BeBaTe2 (I-42d, No. 122) by DFT (r2SCAN) => density 5.29 g/cm³, cohesive energy 3.75 eV/atom
Ru3Pb3O10 (I4_1/amd, No. 141) by DFT (r2SCAN) => magnetic moment 0.00 μB per atom
CdAlSiP3 (P21), (001) surface by r²SCAN+rVV10 => surface energy 0.87 J/m²
MoLaO4 (Cmc2_1, No. 36) by DFT (r2SCAN) => formation energy -2.89 eV per atom
Zr4O2N3 (R-3m), (0001) surface by DFT (r2SCAN) => surface energy 0.20 J/m²
In2Ba2O5 (Ima2, No. 46) by r²SCAN+U => density 6.33 g/cm³, energy above competing phases 1 meV/atom
Cu2Hf (P6/mmm, No. 191), (11-20) slab by DFT (r2SCAN) => surface energy 2.19 J/m²
Sr24B7N23 (P4mm) by DFT (r2SCAN) => volume 18.2 Å³ per atom
KZnZrF7 (Cmcm) by DFT (r2SCAN) => magnetic moment 0.00 μB per atom
CuAs2O4 (P4_2/mbc, No. 135) by r²SCAN+U => density 4.44 g/cm³, energy above competing phases -8 meV/atom; vs experiment: density = 4.49 g/cm³ (trippkeite, single crystal)
Ru4Zn2Si3 (R-3m) by DFT (r2SCAN) => volume 13.7 Å³ per atom
V7S8 (P-1, No. 2) by DFT (r2SCAN) => shear modulus 51 GPa, Young's modulus 123 GPa
Al5Ti2Ge (P-4m2, No. 115), interstitial H atom by DFT (r2SCAN) => binding energy of one added H atom -0.51 eV, volume that one added H atom takes up 1.5 Å³, change of the cell's net moment with one H atom added 0.00 μB
GaRbPo2 (C2/c, No. 15) by hybrid DFT (HSE06) => formation energy -0.65 eV per atom
Mo3Yb2O12 (P-42_1m, No. 113) by hybrid DFT (HSE06) => calculated least direct gap 4.63 eV, calculated band gap with spin-orbit coupling 4.39 eV
Si2(CN2)N2 (Aea2) by DFT (r2SCAN) => electronic permittivity by r2SCAN 3.34
Y2RhGe6 (Cmce), (001) surface by DFT (r2SCAN) (remark: on (001), next to Ge) => barrier to splitting gaseous H2O in r2SCAN 0.15 eV, barrier to splitting adsorbed H2O in r2SCAN 0.42 eV, transition-state energy for splitting H2O in r2SCAN 0.15 eV, energy of H2O's fragments side by side in r2SCAN -0.66 eV
alpha-Bi2O3 (P21/c) by r²SCAN+rVV10 => magnetic moment 0.00 μB per atom
Hg2W2Ta5Ti2B16 (R-3m, No. 166) by DFT (r2SCAN) => magnetic moment 0.00 μB per atom
Mg4CdS5 (I-4) by hybrid DFT (HSE06) => calculated least direct gap 4.01 eV, calculated band gap with spin-orbit coupling 3.98 eV
Sc5SiSe4 (I4/m, No. 87) by r²SCAN+rVV10 => elongation of the equilibrium shape 1, flatness of the equilibrium shape 1, mean surface energy of the equilibrium shape 0.80 J/m², formation energy of a 5 nm particle -1.548 eV per atom, sphericity of the equilibrium shape 0.84
Ga7FeN8 (P3m1, No. 156) by DFT (r2SCAN) => formation energy -0.54 eV per atom
NiTi3Si3 (C2/m, No. 12), (20-1) slab, NSP calculation by DFT (r2SCAN) => surface energy 1.97 J/m²
HfMgS2 (P6_3/mmc, No. 194) by a fit to the RPA's screening (on r²SCAN's bands) => inverse range of the screening 1.34 Å⁻¹
TcW7Si2 (P4/mmm, No. 123) by DFT (r2SCAN) => bulk modulus 296 GPa
Nb2S (P4/nmm, No. 129) by DFT (r2SCAN) => shear modulus 51 GPa, Young's modulus 124 GPa
Sr2RuTaO6 (P21/c), (11-1) surface by DFT (r2SCAN) => surface energy 1.47 J/m²
Be4Si3BC3N (P3m1, No. 156) by DFT (r2SCAN) => magnetic moment 0.00 μB per atom
HfNbAl2 (I4/mmm) by DFT (r2SCAN) => spin polarisation of the current, negative for the minority spin 0.00 %, lowest plasma frequency of any direction 4.94 eV, highest plasma frequency of any direction 4.97 eV, resistivity times mean free path 13.2 10⁻¹⁶ Ω m², resistivity times mean free path, along the best axis 12.7 10⁻¹⁶ Ω m², resistivity times mean free path, along the worst axis 14.4 10⁻¹⁶ Ω m²
V4HfO6 (Pnma, No. 62) by r²SCAN+U => shear modulus 98 GPa, Young's modulus 247 GPa
Rh3As2Se4 (Pbca) by DFT (r2SCAN) => volume 18.0 Å³ per atom
AgSb2O6 (Imma) by DFT (r2SCAN) (remark: the magnetic order is undecided) => largest atomic moment 0.31 μB, magnetisation 0.09 T, lead of parallel spins over the best other order 1 meV per magnetic atom